Computed values

According to r2SCAN meta-GGA, Cl on the Cu site at the (101)[010] symmetric tilt grain boundary in θ-CuAl2 (areal solute density 1/0.92 nm⁻²) (remark: not checked against measurements; a lower structure of the clean boundary exists; may depend strongly on the coverage) has a free-surface segregation energy from its most stable form, off the lattice sites beside an empty Cu site, in bulk CuAl2 (negative if bound) (solute left where the cleavage finds it) of -3.79 eV.